Computed values

Within r2SCAN+rVV10, MgGa2S4 (P-3m1) is found to have a κ_lat along the highest-conductivity axis (T = 300 K, r2SCAN+rVV10) of 25.2 W/(m·K).
Sr3Al3NbSi2O14 (P321) (temperature: 300) was studied in r2SCAN, where its lattice thermal conductivity along [001] at 300 K obtained by solving the BTE with r2SCAN force constants equals 3.45 W/(m·K).
MgIn2SnAs4 (I-42m) was studied in phonons at Γ and the response to a field (r2SCAN+rVV10), where its static relative permittivity supplied to AMSET equals 13.6 and its effective polar phonon energy equals 28 meV.
Within r2SCAN, Ca2RhZn6 (P-3m1) is found to have an enthalpy of formation of -0.34 eV per atom.